Simulation summary

low-density amorphous structure of InGaZnO4 at 5.53 grams per cubic centimetre, Zn atom (neighbours O at 1.92, 1.96 and 2.15 Å; H at 1.61 Å; nearest metal Zn at 2.83 Å; 1.61 Å from the defect) at interstitial H (charge -1; as H on metal; nearest metals Zn at 1.6 Å, Zn at 1.7 Å, Zn at 2.9 Å, Zn at 3.1 Å and In at 3.3 Å) by r2SCAN (remark: not checked against measurements; a learned potential made the glass; usually not the lowest form at this charge; without the cell's charged background, about 0.2 eV higher per unit of positive charge; with the core hole its sign may differ) → initial-state Zn 1s binding-energy shift (relative to its element's mean in the defect-free film) 0.02 eV, initial-state Zn 1s binding-energy shift (relative to the same atom without the defect) -0.25 eV